beryllium-doped CuGaS$_{2}$ with a dopant concentration of 10^16.5 cm⁻³, grown at 925 °C with anion and copper shares of 1 and 1 respectively; our DFT code (r2SCAN) (remark: in holes, at the solubility limit); log10 doping limit (cm⁻³): 21.18
HfO2: monoclinic HfO2 with 1 O and 3 H added, in charge state −1, structure 81a263; our DFT code (PBEsol); E$_{rel}$ (start = 0): -2.24 eV
H$_{18}$Mg$_{8}$Os$_{3}$Si in Pm$\bar{3}$m; r²SCAN; ΔH$_{f}$: -0.4 eV atom⁻¹
Cu$_{3}$PS$_{4}$ (copper thiophosphate) in I$\bar{4}$2m; r2SCAN+rVV10; crystallographic density D$_{x}$: 4.28 g cm⁻³; formation energy with respect to competing phases: 7 meV atom⁻¹; atomization energy per atom: 3.90 eV atom⁻¹
GaP, doped with 10^17.5 cm⁻³ Be and 10^17.3 cm⁻³ S, grown at 1000 °C with anion share 0; VASP (PBEsol) (remark: in holes, at the solubility limit); log10 doping limit (cm⁻³): 20.15
Na–O in Al6Ga30N36; VASP (PBE+U); transition level referenced to the VBM: 1.285 eV; temperature of the DLTS peak: 633 K; luminescence energy E$_{lum}$: 1.88 eV; C$_{n}$,rad: 0.125 10⁻¹³ cm³/s
CaF$_{2}$La$_{2}$S$_{3}$ in R$\bar{3}$m; r²SCAN; ΔH$_{f}$: -3.2 eV atom⁻¹
CsYbP in P4/nmm; HSE; computed minimum direct band gap: 1.38 eV
CsCl-type CaPd; r2SCAN+rVV10; volume per atom: 21 Å3/atom
Al$_{4}$Ca in I4/mmm; GGA-PBE; volume per atom: 21 Å3/atom
Cu2CeSrO4 in C2/c, No. 15; the study of doping limits (r2SCAN, against HSE06's band edges); n-type doping limit below the conduction band minimum: 0.87 eV
BrSSc in Pmmn; r2SCAN+D4; ΔH$_{f}$: -2.1 eV atom⁻¹
rhombohedral BaTiO3 in R3m; r2SCAN+rVV10; ΔH$_{f}$: -3.5 eV atom⁻¹; vs observed: BaTiO3 (P4mm): formation enthalpy = -397.6 kcal/mol (298 K)
LiTe$_{2}$Y in P$\bar{3}$m1; r2SCAN+rVV10; net magnetization: 0.0 μ_B/atom
ZrO2: monoclinic ZrO2 with 2 Cl and 1 F added, and 2 O removed, in charge state +1, structure a2a644; our DFT code (PBEsol); E$_{rel}$ (start = 0): -0.24 eV
InS$_{2}$Zr in R$\bar{3}$m; r²SCAN; computed band-gap energy: 0.0 eV
Ba$_{2}$MoNaO$_{6}$ in Fm$\bar{3}$m; r2SCAN+U; ΔH$_{f}$: -2.4 eV atom⁻¹
AcPt$_{2}$Si$_{2}$(112) slab in P4/nmm; r²SCAN; surface energy σ: 1.1 J m⁻²
Co$_{2}$GaZn in I4/mmm; r²SCAN; crystallographic density D$_{x}$: 8.94 g cm⁻³; atomization energy per atom: 3.51 eV atom⁻¹; Fermi-level density of states: 0.542 per eV per atom
HfOs$_{2}$Sc(111) slab in Fm$\bar{3}$m; r²SCAN; surface energy σ: 2.8 J m⁻²
Ba$_{2}$Cu$_{7}$Sc$_{2}$(0001) slab in P$\bar{3}$m1; r²SCAN; surface energy σ: 0.2 J m⁻²
Cd4Te3Se in Pmm2; HSE; computed minimum direct band gap: 1.39 eV
Cl$_{8}$IrPt(001) slab in C222, a different cut; r2SCAN+rVV10; work function Φ: 7.1 eV
KP4N7 in Pmn21, (101) surface; r²SCAN; surface energy σ: 1.3 J m⁻²